{"formula": "gas-phase DEA channel RuF₃(OH) + e⁻ → RuF₃⁻ + OH", "xc": "r2SCAN-D4//ωB97X-D3(BJ)", "remark": "not checked against measurements; a ground state's spin is unsure", "thermochemical reaction threshold ΔE(0 K) [eV]": 0.46}
{"formula": "the gas-phase dissociative electron attachment e⁻ + C2H3Cl → C2H3⁻ + Cl", "case": "parent molecule: chloroethylene", "xc": "CCSD(T)//ωB97X-D3(BJ)", "remark": "not checked against measurements", "thermochemical reaction threshold ΔE(0 K) [eV]": 3.32}
{"formula": "e + WFCl₄ → F + WCl₄+ + 2e (dissociative ionization, gas phase)", "xc": "PBE0-D3(BJ)//ωB97X-D3(BJ)", "remark": "not checked against measurements", "thermochemical reaction threshold ΔE(0 K) [eV]": 12.32}
{"formula": "reaction GaHFCl(g) + e⁻ → GaHCl⁻(g) + F(g)", "xc": "ωB97M-V//ωB97X-D3(BJ)", "remark": "not checked against measurements", "thermochemical reaction threshold ΔE(0 K) [eV]": 3.42}